Computed values

transition-state theory on HSE06-D3(BJ)//r2SCAN+rVV10 gives the reaction N-H* + HfCp2Cl2 → N-Hf(C5H5)2Cl* + HCl (HfCp2Cl2 = dichlorobis(cyclopentadienyl)hafnium) at a full inhibitor layer of acetylacetone (enol) (bound by Hacac + NH2* → C5H7O2* + NH3; 3.4 per nm²) on amorphous Si3N4 with 4.3 NH2 and 4.3 NH per nm² (1.16 nm² cell, gas at 10 Pa) (remark: not checked against measurements; from a constrained structure, not a true saddle; its edge-sharing tetrahedra may be unusually reactive; one patch of a glass that a learned potential made; the final products' energy is unknown; the slab has a lower form; with estimated vibrations) a log10 of the site-normalised net rate (s⁻¹) at 150 °C, parallel reactions not considered of -101.9, a log10 of the site-normalised net rate (s⁻¹) at 250 °C, parallel reactions not considered of -82.9 and a log10 of the site-normalised net rate (s⁻¹) at 350 °C, parallel reactions not considered of -70.0.
transition-state theory on optB88-vdW//r2SCAN+rVV10 predicts that the reaction O-H* + Ru(EtCp)(dmpd) → O-Ru(EtCp)* + Hdmpd (Ru(EtCp)(dmpd) = (2,4-dimethylpentadienyl)(ethylcyclopentadienyl)ruthenium) at a full inhibitor layer of butylphosphonic acid (bound by BuPO3H2 + OH* → PC4H10O3* + H2O; 3.4 per nm²), less one molecule per cell, on a-SiO2 (4.1 OH/nm²) (1.45 nm² cell, gas at 10 Pa) (remark: not checked against measurements; an unconfirmed saddle; one patch of a glass that a learned potential made; the slab has a lower form; with estimated vibrations) has a log10 of the site-normalised net rate (s⁻¹) at 150 °C, parallel reactions not considered of -4.9, a log10 of the site-normalised net rate (s⁻¹) at 250 °C, parallel reactions not considered of -4.1 and a log10 of the site-normalised net rate (s⁻¹) at 350 °C, parallel reactions not considered of -3.7.
transition-state theory on rev-vdW-DF2//r2SCAN+rVV10 gives the reaction SiH3(nBu) → C4H11Si* + H* (by C-H scission; SiH3(nBu) = butylsilane) on clean W(110) surface (1.13 nm² cell, gas at 10 Pa) (remark: this method missed its lab check on sticking probabilities; a lower path may exist; assumes that the H is carried off; with estimated vibrations) a log10 of the site-normalised net rate (s⁻¹) at 150 °C, parallel reactions not considered of 4.0, a log10 of the site-normalised net rate (s⁻¹) at 250 °C, parallel reactions not considered of 4.4, a log10 of the site-normalised net rate (s⁻¹) at 350 °C, parallel reactions not considered of 4.4 and a log10 of the site-normalised net rate (s⁻¹) at 450 °C, parallel reactions not considered of 4.3.
transition-state theory on r2SCAN+rVV10 gives the reaction O-H* + MoO2Cl2 → O-MoO2Cl* + HCl at a full inhibitor layer of phenol (bound by phenol + OH* → C6H5O* + H2O; 3.6 per nm²), less one molecule per cell, on a-Al2O3 (7.2 OH/nm²) (1.11 nm² cell, gas at 10 Pa) (remark: not checked against measurements; one patch of a glass that a learned potential made; the slab has a lower form; with estimated vibrations) a log10 of the site-normalised net rate (s⁻¹) at 250 °C, parallel reactions not considered of -0.2, a log10 of the site-normalised net rate (s⁻¹) at 400 °C, parallel reactions not considered of -0.4 and a log10 of the site-normalised net rate (s⁻¹) at 550 °C, parallel reactions not considered of -0.4.
transition-state theory on ωB97M-V//r2SCAN+rVV10 gives the reaction O-[C4H12NSi]* + HfCp(OMe)3 → O-Hf(C5H5)(OMe)2* + [C4H12NSi]OMe (HfCp(OMe)3 = (cyclopentadienyl)trimethoxohafnium) at a full inhibitor layer of bis(dimethylamino)dimethylsilane (bound by SiMe2(NMe2)2 + H* → SiC4H12N* + C2H7N; 1.7 per nm²) on a-HfO2 (6.7 OH/nm²) (1.19 nm² cell, gas at 10 Pa) (remark: not checked against measurements; no saddle was found; one patch of a glass that a learned potential made; the products lie above the transition state; with estimated vibrations) a log10 of the site-normalised net rate (s⁻¹) at 150 °C, parallel reactions not considered of -4.7, a log10 of the site-normalised net rate (s⁻¹) at 250 °C, parallel reactions not considered of -5.2 and a log10 of the site-normalised net rate (s⁻¹) at 350 °C, parallel reactions not considered of -5.6.
transition-state theory on optB88-vdW//r2SCAN+rVV10 predicts that the reaction Ru(EtCp)2 → Ru(EtCp)* + EtCp* (Ru(EtCp)2 = bis(ethylcyclopentadienyl)ruthenium) at a full inhibitor layer of 1-hexyne (bound by BuCCH → C6H9* + ½ H2; 6.1 per nm²) on clean Cu(111) surface (1.48 nm² cell, gas at 10 Pa) (remark: not checked against measurements; a structure isn't fully relaxed; a surface atom is drawn up, over an unknown barrier; from a constrained structure, not a true saddle; its electronic state is in doubt; the final products' energy is unknown; with estimated vibrations) has a log10 of the site-normalised net rate (s⁻¹) at 150 °C, parallel reactions not considered of -59.9, a log10 of the site-normalised net rate (s⁻¹) at 250 °C, parallel reactions not considered of -48.6 and a log10 of the site-normalised net rate (s⁻¹) at 350 °C, parallel reactions not considered of -40.8.
transition-state theory on optB88-vdW//r2SCAN+rVV10 predicts that the reaction OctPO3H2 → C8H18O3P* + H* (by O-H scission, with the H going to the surface's N; OctPO3H2 = octylphosphonic acid) on clean (100) surface of TiN (1.78 nm² cell, gas at 10 Pa) (remark: r2SCAN+rVV10 missed its lab check on sticking probabilities; crowded by its periodic images; no saddle was found; the adsorbed molecule has all but reacted; the product can fall back, so it assumes a further step that takes 1 s) has a log10 of the site-normalised net rate (s⁻¹) at 150 °C, parallel reactions not considered of 4.3, a log10 of the site-normalised net rate (s⁻¹) at 250 °C, parallel reactions not considered of 4.2, a log10 of the site-normalised net rate (s⁻¹) at 350 °C, parallel reactions not considered of 4.2 and a log10 of the site-normalised net rate (s⁻¹) at 450 °C, parallel reactions not considered of 2.5.
transition-state theory on optB88-vdW//r2SCAN+rVV10 predicts that the reaction C6H6N* + NH3 → aniline + NH2* at a full inhibitor layer of aniline (bound by aniline → C6H6N* + ½ H2; 1.9 per nm²) on bare Ru(0001) (1.57 nm² cell, gas at 10 Pa) (remark: r2SCAN+rVV10 missed its lab check on layers' densities and losses; the loss may only thin the layer) has a log10 of the site-normalised net rate (s⁻¹) at 150 °C, parallel reactions not considered of -12.7, a log10 of the site-normalised net rate (s⁻¹) at 250 °C, parallel reactions not considered of -8.9, a log10 of the site-normalised net rate (s⁻¹) at 350 °C, parallel reactions not considered of -6.4 and a log10 of the site-normalised net rate (s⁻¹) at 450 °C, parallel reactions not considered of -4.5.
transition-state theory on HSE06-D3(BJ)//r2SCAN+rVV10 gives the reaction O-H* + Ru(EtCp)(NC4H4) → O-Ru(EtCp)* + pyrrole (Ru(EtCp)(NC4H4) = (ethylcyclopentadienyl)(pyrrolyl)ruthenium) on Cu2O(100) with a bridging OH density of 5.6 nm⁻², as a model of the native oxide on Cu (1.43 nm² cell, gas at 10 Pa) (remark: r2SCAN+rVV10 missed its lab check on sticking probabilities; a higher saddle may lie on the way) a log10 of the site-normalised net rate (s⁻¹) at 150 °C, parallel reactions not considered of -6.4, a log10 of the site-normalised net rate (s⁻¹) at 250 °C, parallel reactions not considered of -5.1, a log10 of the site-normalised net rate (s⁻¹) at 350 °C, parallel reactions not considered of -4.5 and a log10 of the site-normalised net rate (s⁻¹) at 450 °C, parallel reactions not considered of -4.0.